Computed values

| crystal | case | theory | remark | log10 of the defect's diffusivity in cm²/s (charge +2, at 100 °C) | log10 of the defect's diffusivity in cm²/s (charge +2, at 200 °C) | log10 of the defect's diffusivity in cm²/s (charge +2, at 300 °C) | log10 of the defect's diffusivity in cm²/s (charge +2, at 400 °C) |
|---|---|---|---|---|---|---|---|
| an O vacancy in amorphous InGaZnO4 (cooled at 3 K/ps) | mean over samples | HISS + transition-state theory with r²SCAN prefactors | a learned potential made the glass; not checked against measurements | -24.3 | -19.3 | -16.1 | -13.8 |